Computed values

Crystal; Case; Method; Remark; Result
amorphous ternary oxide containing indium and gallium in a mole ratio of 1 to 5; "Ga atom (bonded to 4 O; 2.54 Å from the defect) at an O vacancy holding one H (charge -1; as H on metal; the missing O was bonded to 1 In and 2 Ga; nearest metals Ga at 1.4 Å, Ga at 1.6 Å, In at 2.4 Å, Ga at 2.8 Å and Ga at 3.4 Å)"; HSE06 on r2SCAN geometries; "such values missed their lab check; a learned potential made the glass; metals trap two of the electrons, and in HSE06 such forms are almost never as stable as charge +1"; ⁷¹Ga quadrupolar coupling constant C_Q 22.6 MHz
amorphous ternary oxide containing gallium and zinc in a mole ratio of 1 to 2; "Ga atom (bonded to 4 O; 3.98 Å from the defect) at an O vacancy (charge 0; the missing O was bonded to 4 Zn; nearest metals Zn at 1.4 Å, Zn at 1.4 Å, Zn at 1.7 Å, Zn at 3.1 Å and Zn at 3.4 Å)"; r2SCAN; "such values missed their lab check; a learned potential made the glass"; "⁷¹Ga quadrupolar coupling constant C_Q -11.8 MHz; EFG tensor asymmetry 0.79"
amorphous In-Ga-Zn oxide (In:Ga:Zn = 1:1:2); "Ga atom (with a share of the trapped electrons; neighbours O at 1.92, 1.94 and 1.95 Å; nearest metal Zn at 2.51 Å; 1.69 Å from the defect) at an O vacancy holding one H (charge -1; as H on metal; the missing O was bonded to 1 Ga and 2 Zn; nearest metals Zn at 1.6 Å, Ga at 1.7 Å, Zn at 2.1 Å, Zn at 3.2 Å and Ga at 3.3 Å)"; HSE06 on r2SCAN geometries; "such values missed their lab check; a learned potential made the glass; it may ionize in a larger cell; metals trap two of the electrons, and in HSE06 such forms are almost never as stable as charge +1"; "⁷¹Ga quadrupolar coupling constant C_Q -28.0 MHz; EFG tensor asymmetry 0.19"
amorphous In-Ga oxide (In:Ga = 2:1); Ga atom (bonded to 5 O at 1.86 to 2.18 Å), defect-free, quenched sample 3; r2SCAN with semicore states; "such values missed their lab check; a learned potential made the glass"; ⁷¹Ga quadrupolar coupling constant C_Q 16.2 MHz
amorphous In-Ga-Zn-O (In:Ga:Zn = 2:3:1); "Ga atom (bonded to 5 O; 2.43 Å from the defect) at interstitial H (charge -1; as a hydroxyl; nearest metals Ga at 2.3 Å, Ga at 2.4 Å, In at 2.7 Å, In at 2.8 Å and In at 3.0 Å)"; HSE06 on r2SCAN geometries; "such values missed their lab check; a learned potential made the glass; metals trap two of the electrons, and in HSE06 such forms are almost never as stable as charge +1; includes a lasting rearrangement of the glass"; ⁷¹Ga quadrupolar coupling constant C_Q -18.0 MHz
amorphous Ga-Zn oxide (Ga:Zn = 5:1); "Ga atom (bonded to 4 O; 3.38 Å from the defect) at an O vacancy (charge +2; the missing O was bonded to 3 Ga; nearest metals Ga at 1.7 Å, Ga at 2.4 Å, Ga at 2.7 Å, Ga at 2.9 Å and Ga at 3.2 Å)"; LAK on r2SCAN geometries; "such values missed their lab check; a learned potential made the glass"; ⁷¹Ga quadrupolar coupling constant C_Q 13.7 MHz
amorphous InGaZnO₄ cooled from the melt at 3 K/ps; "Ga atom (bonded to 4 O; 3.71 Å from the defect) at an O vacancy holding one H (charge -1; as H on metal; the missing O was bonded to 1 In, 1 Ga and 1 Zn; nearest metals Zn at 1.7 Å, In at 2.0 Å, Ga at 2.6 Å, Ga at 3.4 Å and Ga at 3.6 Å)"; LAK on r2SCAN geometries; "such values missed their lab check; a learned potential made the glass; metals trap two of the electrons, and in HSE06 such forms are almost never as stable as charge +1"; ⁷¹Ga quadrupolar coupling constant C_Q -26.1 MHz
amorphous In-Ga-Zn oxide (In:Ga:Zn = 1:2:1); "Ga atom (bonded to 4 O; 3.75 Å from the defect) at an O vacancy (charge 0; the missing O was bonded to 2 Ga and 2 Zn; nearest metals Ga at 1.3 Å, Zn at 1.8 Å, Zn at 2.0 Å, Ga at 2.4 Å and Ga at 3.2 Å)"; r2SCAN; "such values missed their lab check; a learned potential made the glass; includes a lasting rearrangement of the glass"; "⁷¹Ga quadrupolar coupling constant C_Q 16.7 MHz; EFG tensor asymmetry 0.55"
amorphous Ga2O3; "Ga atom (bonded to 6 O; 3.75 Å from the defect) at an O vacancy holding one H (charge -1; as H on metal; the missing O was bonded to 3 Ga; nearest metals Ga at 1.7 Å, Ga at 1.9 Å, Ga at 2.1 Å, Ga at 3.1 Å and Ga at 3.3 Å)"; LAK on r2SCAN geometries; "such values missed their lab check; a learned potential made the glass; metals trap two of the electrons; includes a lasting rearrangement of the glass; the sign means little, as η is near 1"; ⁷¹Ga quadrupolar coupling constant C_Q 6.7 MHz
amorphous In-Ga-Zn-O (In:Ga:Zn = 2:1:2); Ga atom (bonded to 5 O at 1.83 to 2.16 Å), defect-free, melt-quenched sample 7; LAK on r2SCAN geometries; "such values missed their lab check; a learned potential made the glass"; ⁷¹Ga quadrupolar coupling constant C_Q 22.1 MHz
amorphous In-Ga-Zn oxide (In:Ga:Zn = 1:3:6); "Ga atom (bonded to 4 O; 3.49 Å from the defect) at an O vacancy holding one H (charge +1; as H on metal; the missing O was bonded to 2 Ga and 2 Zn; nearest metals Zn at 1.8 Å, Ga at 1.9 Å, Ga at 2.4 Å, Zn at 2.4 Å and Ga at 3.5 Å)"; LAK on r2SCAN geometries; "such values missed their lab check; a learned potential made the glass"; ⁷¹Ga quadrupolar coupling constant C_Q -18.8 MHz
amorphous ternary oxide containing indium and gallium in a mole ratio of 1 to 2; "Ga atom (bonded to 5 O; 2.64 Å from the defect) at interstitial H (charge +1; as a hydroxyl; nearest metals Ga at 2.5 Å, Ga at 2.6 Å, Ga at 2.8 Å, Ga at 2.9 Å and In at 3.1 Å)"; r2SCAN; "such values missed their lab check; a learned potential made the glass; includes a lasting rearrangement of the glass"; "⁷¹Ga quadrupolar coupling constant C_Q 15.5 MHz; EFG tensor asymmetry 0.45"
amorphous In-Ga-Zn-O (In:Ga:Zn = 3:2:1); "Ga atom (bonded to 4 O; 2.44 Å from the defect) at interstitial H (charge -1; as a hydroxyl; nearest metals Ga at 2.4 Å, In at 2.8 Å, In at 3.0 Å, In at 3.2 Å and Ga at 3.2 Å)"; r2SCAN; "such values missed their lab check; a learned potential made the glass; it may ionize in a larger cell; metals trap two of the electrons, and in HSE06 such forms are almost never as stable as charge +1; includes a lasting rearrangement of the glass"; "⁷¹Ga quadrupolar coupling constant C_Q 21.8 MHz; EFG tensor asymmetry 0.59"
amorphous Ga-Zn oxide (Ga:Zn = 1:1); Ga atom (bonded to 4 O at 1.84 to 1.89 Å), defect-free, quenched sample 5; LAK on r2SCAN geometries; "such values missed their lab check; a learned potential made the glass"; ⁷¹Ga quadrupolar coupling constant C_Q 35.3 MHz
amorphous ternary oxide containing indium and gallium in a mole ratio of 3 to 1; Ga atom (bonded to 4 O at 1.80 to 1.93 Å), defect-free, melt-quenched sample 5; r2SCAN with semicore states; "such values missed their lab check; a learned potential made the glass"; ⁷¹Ga quadrupolar coupling constant C_Q 26.1 MHz
amorphous In-Ga-Zn-O (In:Ga:Zn = 5:1:3); Ga atom (bonded to 4 O at 1.81 to 1.89 Å) (the higher in coupling of 2 such), defect-free, melt-quenched sample 5; LAK on r2SCAN geometries; "such values missed their lab check; a learned potential made the glass"; ⁷¹Ga quadrupolar coupling constant C_Q -9.9 MHz